Computed values

Rb$_2$LiY$_4$CuTa$_8$O$_{28}$(100) (C2) by r²SCAN => semilocal ionisation energy 2.91 eV, semilocal electron affinity 0.86 eV
TaGa3 (I4/mmm), (112) surface, slab: large by r²SCAN => adsorption energy of H by r2SCAN -0.48 eV
Mg$_3$B$_{14}$C$_6$N$_8$ (P-3) by r²SCAN => volume 9.5 Å³/atom
Sc2O (P-3m1), (01-12) surface by r²SCAN+rVV10 => surface energy 1.62 J/m2
Cu$_4$S$_3$(0001) (R-3m) by r²SCAN => work function 5.37 eV
Ag15Cd8Ge8BSe32 (P1) by HSEsol => net magnetic moment 0.00 μB/atom
SrCuMg$_{30}$O$_{32}$ (P4/mmm) by r²SCAN+U => net magnetic moment 0.00 μB/atom
Co$_4$Sc$_3$GaCr$_4$O$_{16}$ (P2) by r²SCAN => volume 10.8 Å³/atom
YPt6O8 (Pm-3) by r²SCAN => density 12.17 g/cm³, cohesive energy 5.15 eV/atom, states at Fermi level 0.23 per eV per atom
Nb29N50 (Amm2) by r²SCAN => calculated band gap 0.00 eV
Nb2PdS4 (R-3m) by r²SCAN+rVV10 => net magnetic moment 0.00 μB/atom
Rb$_8$Hg$_2$In$_5$VTe$_{16}$ (P-42m) by r²SCAN+rVV10 => formation energy -0.79 eV/atom
Gd$_3$LuPa$_4$O$_{16}$ (P-4m2) by r²SCAN => volume 13.0 Å³/atom
GaSi2As (R3m) by r²SCAN+rVV10 => density 3.93 g/cm³, energy above competing phases 49 meV/atom, cohesive energy 4.10 eV/atom
BaCa(O2)2 (P-1), no spin by PBE0 => calculated least direct gap 5.74 eV, density 4.51 g/cm³
CaMo$_3$Se$_4$ (P-1) by r²SCAN => bulk modulus 47 GPa